TiRe on F-terminated diamond(110) by r2SCAN with HSE06 band edges (remark: this method failed its lab check) -> electron barrier 2.96 eV, hole barrier 2.34 eV